Computed values

According to r²SCAN, cleavage along the (101̄0) plane of Zr [No. 194] (remark: this method missed its lab check; r2SCAN probably overstates the clean faces' magnetism; leaves out plastic flow and lattice trapping) has a minimum Griffith mode-I fracture toughness over crack-front directions of 0.64 MPa m^0.5 and a Griffith fracture toughness K_Ic (max. over crack front orientations) of 0.67 MPa m^0.5.

At the r²SCAN+rVV10 level, cleavage along the (0001) plane of S₂Zr [No. 164] (1T phase) (remark: this method missed its lab check; leaves out plastic flow and lattice trapping) shows a Griffith fracture toughness K_Ic of 0.104 MPa m^0.5.